Calculated properties

DFT-r2SCAN run on a-InGaZnO4 (low density, 4.75 g/cc), O atom (bonded to 1 In, 1 Ga and 1 Zn; 3.20 Å from the defect) at interstitial H (charge +1; as a hydroxyl; nearest metals Ga at 2.5 Å, Ga at 2.5 Å, Zn at 2.6 Å, In at 2.9 Å and In at 3.2 Å) (remark: such values missed their lab check; a learned potential made the glass; the structure isn't a minimum in HSE06) finished: C_Q(¹⁷O) = 4.54 MHz, asymmetry parameter of the nuclear quadrupole interaction = 0.66
DFT-r2SCAN run on non-crystalline In-Ga oxide of metal composition In:Ga = 2:1, O atom (bonded to 2 In and 1 Ga; 3.33 Å from the defect) at interstitial H (charge -1; as a hydroxyl; nearest metals Ga at 2.4 Å, In at 2.7 Å, In at 2.8 Å, In at 2.8 Å and In at 3.2 Å) (remark: such values missed their lab check; a learned potential made the glass; it may ionize in a larger cell; metals trap two of the electrons, and in HSE06 such forms are almost never as stable as charge +1) finished: C_Q(¹⁷O) = 5.66 MHz, asymmetry parameter of the nuclear quadrupole interaction = 0.25
HSE06 on r2SCAN geometries run on amorphous In-Ga-Zn-O (In:Ga:Zn = 3:1:1), O atom (bonded to 3 In and 1 Ga; 3.57 Å from the defect) at interstitial H (charge -1; as H on metal; nearest metals In at 1.8 Å, In at 2.2 Å, Ga at 2.6 Å, In at 2.8 Å and In at 3.4 Å) (remark: such values missed their lab check; a learned potential made the glass; usually not the lowest form at this charge; includes a lasting rearrangement of the glass) finished: C_Q(¹⁷O) = -2.38 MHz
DFT-r2SCAN run on amorphous In-Ga-Zn-O (In:Ga:Zn = 2:2:1), O atom (bonded to 1 In and 2 Ga; 3.87 Å from the defect) at interstitial H (charge -1; as H on metal; nearest metals Ga at 1.7 Å, Zn at 1.8 Å, Zn at 2.7 Å, Ga at 3.0 Å and Ga at 3.1 Å) (remark: such values missed their lab check; a learned potential made the glass; usually not the lowest form at this charge) finished: C_Q(¹⁷O) = 5.87 MHz, asymmetry parameter of the nuclear quadrupole interaction = 0.15
LAK on r2SCAN geometries run on non-crystalline In-Zn oxide of metal composition In:Zn = 1:1, O atom (bonded to 4 Zn; 3.03 Å from the defect) at an O vacancy (charge +2; the missing O was bonded to 2 In and 2 Zn; nearest metals Zn at 2.1 Å, In at 2.3 Å, In at 2.5 Å, Zn at 3.0 Å and Zn at 3.1 Å) (remark: such values missed their lab check; a learned potential made the glass) finished: C_Q(¹⁷O) = 3.01 MHz
DFT-r2SCAN run on amorphous In-Ga-Zn-O (In:Ga:Zn = 5:1:6), O atom (bonded to 2 In, 1 Ga and 1 Zn; 3.15 Å from the defect) at an O vacancy (charge 0; the missing O was bonded to 4 In; nearest metals In at 1.5 Å, In at 2.1 Å, In at 2.2 Å, In at 2.6 Å and Zn at 3.7 Å) (remark: such values missed their lab check; a learned potential made the glass; the sign means little, as η is near 1) finished: C_Q(¹⁷O) = 2.02 MHz, asymmetry parameter of the nuclear quadrupole interaction = 0.99
HSE06 on r2SCAN geometries run on amorphous In-Ga-Zn-O (In:Ga:Zn = 2:1:2), O atom (bonded to 3 In and 1 Zn; 3.23 Å from the defect) at an O vacancy (charge 0; the missing O was bonded to 1 In and 3 Zn; nearest metals Zn at 1.5 Å, Zn at 1.6 Å, In at 2.0 Å, Zn at 3.1 Å and Ga at 3.6 Å) (remark: such values missed their lab check; a learned potential made the glass) finished: C_Q(¹⁷O) = -1.83 MHz
r2SCAN with semicore states run on a-In2O3, O atom (bonded to 4 In at 2.09 to 2.35 Å), pristine structure from quench run 3 (remark: such values missed their lab check; a learned potential made the glass) finished: C_Q(¹⁷O) = -3.66 MHz
HSE06 on r2SCAN geometries run on amorphous In-Ga-Zn-O (In:Ga:Zn = 5:1:3), O atom (bonded to 3 In and 1 Zn; 2.77 Å from the defect) (the 3rd highest in coupling of 3 such) at interstitial H (charge -1; as H on metal; nearest metals In at 2.0 Å, In at 2.0 Å, Zn at 2.4 Å, Zn at 2.8 Å and In at 3.6 Å) (remark: such values missed their lab check; a learned potential made the glass; usually not the lowest form at this charge) finished: C_Q(¹⁷O) = -2.56 MHz
LAK on r2SCAN geometries run on non-crystalline In-Ga oxide of metal composition In:Ga = 1:1, O atom (bonded to 2 In and 2 Ga at 1.86 to 2.53 Å), pristine structure from quench run 4 (remark: such values missed their lab check; a learned potential made the glass) finished: C_Q(¹⁷O) = 3.82 MHz
HSE06 on r2SCAN geometries run on amorphous In-Ga-Zn oxide (In:Ga:Zn = 1:3:2), O atom (bonded to 1 In, 1 Ga and 2 Zn at 1.88 to 2.18 Å), defect-free, quenched sample 5 (remark: such values missed their lab check; a learned potential made the glass) finished: C_Q(¹⁷O) = 2.54 MHz
LAK on r2SCAN geometries run on amorphous In-Ga-Zn-O (In:Ga:Zn = 2:1:1), O atom (neighbours Zn at 1.99 Å (which has 4 O), In at 2.07 Å (5 O), In at 2.24 Å (6 O); 2.63 Å from the defect) at interstitial H (charge -1; as H on metal; nearest metals In at 1.7 Å, In at 2.1 Å, Zn at 2.5 Å, In at 3.2 Å and In at 3.4 Å) (remark: such values missed their lab check; a learned potential made the glass; usually not the lowest form at this charge; includes a lasting rearrangement of the glass) finished: C_Q(¹⁷O) = -2.51 MHz, asymmetry parameter of the nuclear quadrupole interaction = 0.86
DFT-r2SCAN run on amorphous In-Ga-Zn oxide (In:Ga:Zn = 4:2:3), O atom (bonded to 1 In, 1 Ga and 1 Zn; 3.32 Å from the defect) at an O vacancy holding one H (charge +1; as H on metal; the missing O was bonded to 1 In, 1 Ga and 1 Zn; nearest metals Ga at 1.8 Å, In at 2.1 Å, Zn at 2.4 Å, In at 3.2 Å and Zn at 3.3 Å) (remark: such values missed their lab check; a learned potential made the glass) finished: C_Q(¹⁷O) = 2.38 MHz, asymmetry parameter of the nuclear quadrupole interaction = 0.18
DFT-r2SCAN run on a-Ga2O3, O atom (bonded to 3 Ga; 3.41 Å from the defect) at interstitial H (charge -1; as a hydroxyl; nearest metals Ga at 2.4 Å, Ga at 2.5 Å, Ga at 2.5 Å, Ga at 2.6 Å and Ga at 2.9 Å) (remark: such values missed their lab check; a learned potential made the glass; metals trap two of the electrons, and in HSE06 such forms are almost never as stable as charge +1) finished: C_Q(¹⁷O) = 6.09 MHz, asymmetry parameter of the nuclear quadrupole interaction = 0.52
DFT-r2SCAN run on non-crystalline In-Zn oxide of metal composition In:Zn = 2:1, O atom (bonded to 2 In and 2 Zn; 3.69 Å from the defect) at an O vacancy (charge +2; the missing O was bonded to 3 In and 1 Zn; nearest metals Zn at 1.9 Å, In at 2.1 Å, In at 2.4 Å, In at 2.9 Å and In at 3.3 Å) (remark: such values missed their lab check; a learned potential made the glass; includes a lasting rearrangement of the glass) finished: C_Q(¹⁷O) = 1.73 MHz, asymmetry parameter of the nuclear quadrupole interaction = 0.79
HSE06 on r2SCAN geometries run on amorphous In-Ga-Zn-O (In:Ga:Zn = 1:3:6), O atom (bonded to 1 In and 2 Zn at 1.95 to 2.06 Å), pristine structure from quench run 3 (remark: such values missed their lab check; a learned potential made the glass) finished: C_Q(¹⁷O) = 3.54 MHz